We ran GFN1-xTB (tight binding) on β1-trinickel silicide and found that its softest optical mode frequency at q = 0 (negative if unstable) is -43.37 1/cm.
We ran SevenNet-0+D3(BJ) (machine-learned potential) on AlPb2NbO6 (Pmm2, orthorhombic) and found that its softest optical mode frequency at q = 0 (negative if unstable) is 38.40 1/cm.
We ran PBEsol on cubic LaAlO3 (Pm-3m) (-3% uniaxial strain along [111]) and found that its softest optical mode frequency at q = 0 (negative if unstable) is 145.8 1/cm.
When SrFe2HfO6 (Imm2, orthorhombic) is calculated with SevenNet-0 (machine-learned potential) (remark: not the ground state), the softest optical mode frequency at q = 0 (negative if unstable) is -127.1 1/cm.
When ordered HgSe0.8Te0.2 (I-4m2, tetragonal) (ε_[001] = +2%, uniaxial) is calculated with MACE-MPA-0 (machine-learned potential), the softest optical mode frequency at q = 0 (negative if unstable) is 19.78 1/cm.
When anatase titanium dioxide (ε_[110] = -0.5%, uniaxial) is calculated with PBE, the softest optical mode frequency at q = 0 (negative if unstable) is 121.1 1/cm, the average electronic part of the relative permittivity is 6.710 and the mean long-wavelength refractive index is 2.590. Measurements on unstrained TiO2 (anatase, I41/amd) find an electronic permittivity of 6.25 (single crystal, from square of refractive index) and a refractive index of 2.54 (at 550 nm, mean over crystal directions).
When cubic Li3Bi (Fm-3m) (-0.75% uniaxial strain along [111]) is calculated with PET-OMat-S (machine-learned potential), the softest optical mode frequency at q = 0 (negative if unstable) is 150.5 1/cm.
We ran PET-OMat-S (machine-learned potential) on Cd5ZnS2Se4 (P3m1, trigonal) and found that its softest optical mode frequency at q = 0 (negative if unstable) is 23.95 1/cm.
When ordered W0.5Mo0.5Se2 (P-6m2, hexagonal) is calculated with GFN1-xTB (tight binding) (remark: doubtful: it relaxed to a cell whose proportions differ from the given one's by over 8%), the softest optical mode frequency at q = 0 (negative if unstable) is 20.28 1/cm.
We ran PBEsol on ordered Mg0.25Zn0.75S (P3m1, trigonal) (ε_[0001] = -3.6%, uniaxial) and found that its softest optical mode frequency at q = 0 (negative if unstable) is 44.65 1/cm, its average electronic part of the relative permittivity is 5.516, its mean long-wavelength refractive index is 2.349 and its optical anisotropy Δn (n_e − n_o) is -0.033.
When Cd3SSeTe (P3m1, trigonal) is calculated with PBE, the softest optical mode frequency at q = 0 (negative if unstable) is 27.00 1/cm.
We ran PET-MAD-S 1.6 (machine-learned potential) on Cr2Tl (I4/mmm, tetragonal) ((001) plane strained biaxially by +3%) and found that its softest optical mode frequency at q = 0 (negative if unstable) is 60.60 1/cm.